Computed values

crystal  system  method  remark  result
a 4-layer stack of GaSe in AbbA BaaB AbbA BaaB stacking  sites lettered from the bottom, anions in capitals  DFT (LDA)  not checked against measurements  valence band edge E_v relative to the vacuum above the top surface -5.359 eV; CBM energy referenced to the top-surface vacuum level -4.150 eV
GaSe-type In2SeTe bilayer in AbbA BccB stacking with the layers facing each other through their Te planes, each layer Te-In-In-Se from the interface outward  sites lettered from the bottom, anions in capitals  rev-vdW-DF2 with spin-orbit coupling  not checked against measurements  E_VBM(Γ) − E_vac (top side) -5.475 eV; wavefunction weight on layer 1 from the bottom at the valence band edge E_v 43 %; wavefunction weight on layer 2 from the bottom at the valence band edge E_v 57 %; Γ-valley conduction band edge E_c relative to the vacuum level on the upper side -4.939 eV; fraction of the CBM state localized on layer 1 from the bottom 51 %; fraction of the CBM state localized on layer 2 from the bottom 49 %
bilayer of GaSe-type Ga2SeTe (Se-Ga-Ga-Te from the bottom) in AbbA CaaC stacking  sites lettered from the bottom, anions in capitals  DFT (LDA)  not checked against measurements  valence band edge E_v relative to the vacuum above the top surface -4.916 eV; CBM energy referenced to the top-surface vacuum level -4.032 eV
HfSSe/HfS2 van der Waals bilayer in AbC AbC stacking, upper HfSSe layer with S facing HfS2, Se facing vacuum and Hf in between  sites lettered from the bottom, anions in capitals, strained to a common lattice  DFT (LDA)  not checked against measurements  valence band edge E_v relative to the vacuum above the top surface -5.752 eV; CBM energy referenced to the top-surface vacuum level -5.457 eV
6-layer stack of MoS2 in AbA BcB CaC AbA CaC AbA stacking  sites lettered from the bottom, anions in capitals  DFT (LDA)  not checked against measurements  valence band edge E_v relative to the vacuum above the top surface -5.458 eV; CBM energy referenced to the top-surface vacuum level -4.725 eV